Calculated properties

With DFT-LDA, we obtain for RhSnY₂ (space group P2₁/m, no. 11) an average DOS within approximately ±0.2 eV of the Fermi level of 0.523 states/eV per atom. With r2SCAN meta-GGA, we obtain for Pd8SeS (space group P-4) a ΔEf of -0.2 eV per atom. With r2SCAN meta-GGA, we obtain for Ga₃InP₂Sb₂ (space group C2, no. 5) a lattice parameter along the a axis of 13.05 Å, a b-axis lattice constant of 5.903 Å, a unit-cell edge length c of 5.913 Å, a density of 5.122 g/cm3, an average distance from each atom to its closest neighbor of 2.469 Å and an angle between the a and c axes of the conventional cell of 116.3 deg. With HSE06 hybrid DFT, we obtain for CdMgSSe(100) surface (space group Pmn2₁, no. 31) (film 6.2 angstroms in thickness) an ionisation energy of 6.5 eV. Calculations on a sulfur atom occupying a nitrogen lattice site (S_N) (next to 2 Hf and 4 Zr) in Hf₂N₃Zr₂ (space group P1̄, no. 2) (1 out of 12) with r2SCAN meta-GGA (remark: doubtful) yield a substitutional energy of 2.1 eV. Calculations on ScIn3GaN5 (space group R3m) with r2SCAN meta-GGA yield a volume of 15 Å³/atom. With r2SCAN meta-GGA, we obtain for Ag₂BeS₄Sn(100) surface (space group I4̄2m, no. 121) (film 5.2 angstroms in thickness) an ionisation energy of 5.6 eV. With HISS, we obtain for a slab model of the (100) surface of As₂BaNiTi (around 12 angstroms thick, outermost titanium swapped out for tantalum) (remark: doubtful: the run may have ended in a false, metastable or unconverged electronic or spin state) a largest local magnetic moment (spin contribution) of 0.619 μB. Calculations on a neutral missing magnesium atom (v_Mg) in CaMg₆Y₂ (space group P3̄1m, no. 162) (54 atoms/cell) with OFR2 yield an average DOS within approximately ±0.4 eV of the Fermi level of 0.885 states/eV per atom. Calculations on a neutral B interstitial in Pd7B3 (space group P63mc) (40-atom cell, Pd-rich) with PET-MAD-S 1.6 (machine-learned potential) yield a defect formation enthalpy ΔHf of 2.3 eV. With HSE06 hybrid DFT, we obtain for a neutral tellurium self-interstitial (Teᵢ) in Ag₅BiTe₆ (space group C2/m, no. 12) (36-atom supercell, referenced to the pure elements) (remark: doubtful: it includes the strain energy of another functional's geometry) a defect formation enthalpy ΔHf of 0.4 eV. With DFT (PBEsol), we obtain for C₃Ti₂W₂(001) surface (space group C2/m, no. 12) (film 15.4 angstroms in thickness) an average DOS within approximately ±0.2 eV of the Fermi level of 0.460 states/eV per atom.